Simulation summary

trigonal Ba2SrAs2 (P-3m1)
functional: LDA
ΘD (elastic): 174.8 K

rhombohedral NaPCO (R-3)
functional: GGA-PBEsol
ΘD (elastic): 299.8 K